Formula  Symmetry  Case  Theory  Result  experimental value
ZnBeO2  I-42d  temperature: 300, mass of: Be, mass: 65.4  Boltzmann equation in the hybrid HSE06, with Be's mass set to 65.4  orientationally averaged κph at room temperature from the BTE with HSE06 force constants and an artificial mass for one element 29.16 W/(m K); lattice thermal conductivity along the most conductive direction at room temperature from the Boltzmann transport equation (HSE06, atomic mass of one element changed) 30.96 W/(m K); lattice thermal conductivity along the least conductive direction at room temperature (BTE, HSE06, atomic mass of one element changed) 25.55 W/(m K); ratio of maximum to minimum directional lattice thermal conductivity at room temperature from the Boltzmann transport equation with HSE06 and a modified atomic mass for one element 1.21; HSE06-BTE mean phonon thermal conductivity κph at room temperature with no isotope disorder and the mass of one element substituted 30.36 W/(m K); phonon ⟨Γ/ω⟩ at room temperature (HSE06, BTE, modified mass for one element) 1.25 %  -
Ba3SrSc2Ta2O12  Pn-3m  -  HSEsol  ε∞ 4.26; frequency of the lowest-lying optic mode at the zone centre 47 1/cm; highest phonon frequency at Γ with the non-analytical term correction 860 1/cm; lowest principal static relative permittivity 45.3; average frequency ω_avg of the polar lattice vibrations 101 1/cm  -
tricalcium divanadate  C2/c  temperature: 300  Boltzmann equation in the hybrid HSE06  Tr(κph)/3 at room temperature at the HSE06 level 1.76 W/(m K); phonon thermal conductivity κph in the direction where it is lowest, from the Boltzmann equation with HSE06 at room temperature 1.66 W/(m K); κph anisotropy ratio (max/min, 300 K, HSE06-BTE) 1.17; mean relative phonon linewidth at room temperature (BTE, HSE06) 4.82 %; ratio of coherences' conductivity κC to total lattice thermal conductivity at room temperature (Boltzmann equation, HSE06) 42.52 %  Ca3V2O8 (R3c): thermal conductivity = 0.014 W/(cm K), or 1.4 W/(m K) (single crystal)
Li2Rh3Al5  I4/m  -  PBEsol  bulk modulus K 141 GPa  -
RaTe  Fm-3m  -  HSE06  theoretical minimum direct band gap 2.85 eV  -
Mo3Si4  I4/mmm  (110) surface  r2SCAN  surface energy per unit area 2.2 J m⁻²  -
CaPbSnTe3  Imm2  temperature: 600, bands: hse06, carriers: holes, doping: 19  AMSET without the carriers' screening of phonons (r2SCAN's bands fitted to HSE06's, with spin-orbit coupling)  p-type carrier mobility at 600 K computed with AMSET 56 cm²/(V s); second-best-axis μp at 600 K computed with AMSET 49 cm²/(V s); polar optical phonon (POP) fraction of intrinsic hole scattering at 600 K 96 %; inverse hole lifetime due to polar phonons in the impurity-free crystal at 600 K 137.6 per ps; hole mobility at p = 10¹⁹ cm⁻³ and 600 K (AMSET) 52 cm²/(V s); hole conductivity σp from AMSET (10¹⁹ holes/cm³, 600 K) 84 S/cm  -
indium thiobromide  P21/c  -  HSE06  theoretical minimum direct band gap 3.51 eV; theoretical density 4.02 g/cc; E_hull (compound itself excluded from the hull) -7 meV atom⁻¹  -
NaCr3Te3  P63/m  -  r2SCAN  bulk modulus K 24 GPa  -
GeF3  Pm-3m  -  r2SCAN  volume per atom 15 Å^3/atom  -
MoBO3  R-3c  temperature: 300, mass of: Mo, mass: 45.0  Boltzmann equation in r2SCAN, with Mo's mass set to 45  mean relative phonon linewidth at room temperature (BTE, r2SCAN, one element's mass changed) 0.50 %; relative coherence contribution to the lattice thermal conductivity at room temperature (BTE, r2SCAN, one element's mass changed) 1.00 %; four-phonon scattering fraction for heat-carrying modes at room temperature from the Boltzmann transport equation with r2SCAN and an altered atomic mass for one element 5.0 %; phonon mean free path at 50% cumulative lattice thermal conductivity at room temperature (BTE, r2SCAN, one element's mass changed) 67.9 nm  -
ScSb(BO3)2  R-3  -  r2SCAN, at 0 K, by one route  spontaneous polarisation 0 μC/cm2  -
CsRb2Ta3O6(BO3)2  Amm2  -  r2SCAN  theoretical band gap 3.1 eV  -
Hf3ZrB4N  Pmmm  (110) surface plane  PBEsol  surface energy per unit area 2.7 J m⁻²  -
CsBaVO4  Pnma  -  HSE06  theoretical band gap 5.7 eV  -
Tm2Mo2O7  P1  -  r2SCAN+U, quasi-harmonic to first order  αV/3 (300 K, r2SCAN+U) 3.0 ×10⁻⁶ K⁻¹; mean αL (r²SCAN+U, 300–1000 K) 4.1 ×10⁻⁶ K⁻¹; average Grüneisen parameter at room temperature (r2SCAN+U) 0.52; αK_T at room temperature from r²SCAN+U 1.38 MPa/K  -